Calculated properties

evGW0@r2SCAN run on B4BiAsSb2 [Amm2] finished: onset of strong absorption (10 per μm) = 3.093 eV, reflectance at 589 nm = 31.52 %, refractive index at 589 nm = 3.559, extinction coefficient at 589 nm = 0.055, refractive index at 193 nm = 2.193, extinction coefficient at 193 nm = 3.184
PBEsol run on SrPbSn2O6 [I-42m] finished: onset of strong absorption (10 per μm) = 3.407 eV, reflectance at 589 nm = 18.78 %, refractive index at 589 nm = 2.530, extinction coefficient at 589 nm = 0.004, refractive index at 193 nm = 1.957, extinction coefficient at 193 nm = 1.339
r2SCAN run on CsRbK2Sr4Bi4 [I4mm] finished: onset of strong absorption (10 per μm) = 2.045 eV, reflectance at 589 nm = 29.44 %, refractive index at 589 nm = 3.279, extinction coefficient at 589 nm = 0.527, refractive index at 193 nm = 1.000, extinction coefficient at 193 nm = 1.182
r2SCAN run on AuBiO2 [P63/mmc] finished: onset of strong absorption (10 per μm) = 2.538 eV, reflectance at 589 nm = 23.34 %, refractive index at 589 nm = 2.868, extinction coefficient at 589 nm = 0.053, refractive index at 193 nm = 1.966, extinction coefficient at 193 nm = 1.583